DFT results

[DFT (r2SCAN)] Sc6AuSb2 [P-62m]: Sc 3d orbital occupancy per atom = 1.9, barycentre of the filled part of the Sc 3d band referenced to the Fermi energy = -1.68 eV, Au 5d orbital occupancy per atom = 9.5, barycentre of the filled part of the Au 5d band referenced to the Fermi energy = -5.46 eV, Sb 5s orbital occupancy per atom = 1.6, barycentre of the filled part of the Sb 5s band referenced to the Fermi energy = -10.21 eV
[DFT (r2SCAN)] tetragonal Ti-W-Bi compound Ti4WBi2 [No. 140]: Ti 3d orbital occupancy per atom = 2.9, barycentre of the filled part of the Ti 3d band referenced to the Fermi energy = -1.48 eV, W 5d orbital occupancy per atom = 5.1, barycentre of the filled part of the W 5d band referenced to the Fermi energy = -2.42 eV, Bi 6s orbital occupancy per atom = 1.7, barycentre of the filled part of the Bi 6s band referenced to the Fermi energy = -11.15 eV